Computed values

| compound | space group | system | method | remark | rigid ΔW$_{sep}$ per Sc atom (doped minus pure crystal) [eV] | critical stress σ$_{c}$ for rigid cleavage, estimated at the r²SCAN peak-stress opening [GPa] | relative change in cohesive strength vs. the pure crystal (estimated at the r2SCAN peak-stress separation) [%] |
|---|---|---|---|---|---|---|---|
| CoSi$_{2}$ (cobalt silicide) | Fm$\bar{3}$m | (111) cleavage through a layer of substitutional Sc on Co sites, fluorite lattice, Sc sheet at 2.05 per nm² = 1 per 4 2D primitive cells, neutral cell, interplanar spacing at the cut 1.53 Å, Si termination on both cleaved faces | RPBE on rescaled r2SCAN geometries | not checked against measurements | -1.14 | 23.1 | -8.2 |